Calculated properties

With ωB97X-D3(BJ), we obtain for gaseous WMe⁺ (quintet, cation of: methyltungsten) a zero-point energy of 0.893 eV, a lowest harmonic wavenumber of 162 cm-1 and a highest harmonic wavenumber of 3180 cm-1.

Calculations on the etch step (*Si)GeCl3 + Cl(g) → *Si• + GeCl4(g) (Cl• breaking the last Ge-Si back bond, from the Ge side) on Si(111), with one H on each top Si atom (1.15 nm² cell) with HSE06-D3(BJ)//r2SCAN+rVV10 (remark: not checked against measurements; without the halogen atom's spin-orbit coupling) yield an adsorption energy before reaction (negative if bound) of -0.24 eV and a reaction energy (from the separated reactants to the separated products) of -0.66 eV.

Calculations on a 4-layer stack of InSe in AbbA CaaC AccA CbbC stacking (stacking listed bottom to top, anions in uppercase) with HSE06 on r2SCAN+rVV10 geometries (remark: not checked against measurements) yield a mean electrostatic potential at layer 2's atoms minus layer 1's (from the bottom) of 12.9 mV, a mean electrostatic potential at layer 3's atoms minus layer 2's (from the bottom) of 0.0 mV and a mean electrostatic potential at layer 4's atoms minus layer 3's (from the bottom) of -12.9 mV.

With scalar-relativistic r2SCAN, we obtain for an isolated pair of neutral Be and S atoms (lowest electronic state found, relative to the separate atoms) (remark: not checked against measurements) an interaction energy (0.3 Å apart) of 730.4 eV, an interaction energy (0.35 Å apart) of 515.4 eV, an interaction energy (0.4 Å apart) of 369.6 eV, an interaction energy (0.45 Å apart) of 269.5 eV, an interaction energy (0.5 Å apart) of 200.2 eV and an interaction energy (0.6 Å apart) of 117.1 eV.